α-lanthanum sulfide
functional: rev-vdW-DF2
calculated smallest valence-to-conduction band separation at the same k-point: 0.95 eV
experiment: La2S3 (γ, Th3P4-defect structure, I-43d): optical gap = 2.8 eV

cubic cesium lead chloride, using the r2SCAN-rVV10 relaxed structure
functional: HSE06 with spin-orbit coupling
calculated smallest valence-to-conduction band separation at the same k-point: 1.36 eV